Computed values

LDA predicts that C10H18Br2Sb4Te2Sn (space group P-1) has a directionally averaged hole effective mass (harmonic mean) of 1.301 m0.
r²SCAN+rVV10 gives GeBi2Te4 (space group R-3m) ((10-10)-plane biaxial strain: +2%, cell clamped out of plane) a directionally averaged hole effective mass (harmonic mean) of 0.316 m0, an E(ε) − E(0) of 5.560 meV atom⁻¹ and an average in-plane stress (σxx + σyy)/2 (tensile > 0) of 1.262 GPa.
r²SCAN predicts that hafnon (hafnium silicate) (under uniaxial strain of -0.75% in the [110] direction) has a directionally averaged hole effective mass (harmonic mean) of 2.256 m0, an E(ε) − E(0) of 0.378 meV atom⁻¹ and a σ_uniaxial (tensile > 0) of -1.322 GPa.
MGGAC predicts that SrHfP2O8 (space group P-3) has a directionally averaged hole effective mass (harmonic mean) of 2.291 m0.
GAM gives HfWO5 (space group Cm) (remark: doubtful) a directionally averaged hole effective mass (harmonic mean) of 1.535 m0.
rVV10 gives Ti4Te3SeH4I4 (space group R3m) a directionally averaged hole effective mass (harmonic mean) of 0.958 m0.
LDA predicts that RbBrCl2 (space group R-3m) (-2% biaxial strain in the (0001) plane) has a directionally averaged hole effective mass (harmonic mean) of 2.041 m0, an E(ε) − E(0) of 3.614 meV atom⁻¹ and an average in-plane stress (σxx + σyy)/2 (tensile > 0) of -1.163 GPa.
mTASK gives wolframite-type magnesium tungstate (biaxial ε∥ = +0.5%, (001) plane) (remark: doubtful) a directionally averaged hole effective mass (harmonic mean) of 2.579 m0.
SCAN gives CaZnSSe (space group P63mc) a directionally averaged hole effective mass (harmonic mean) of 0.484 m0.
TM gives As2SSe2 (space group R-3m) (+2.4% strain along the [11-20] axis, no transverse cell relaxation) a directionally averaged hole effective mass (harmonic mean) of 0.408 m0.
GGA-PBEsol gives Na4GaBr5 (space group C2/m) a directionally averaged hole effective mass (harmonic mean) of 1.432 m0.
r²SCAN gives LiSr2CuO4 (space group P4/mmm) a directionally averaged hole effective mass (harmonic mean) of 1.021 m0.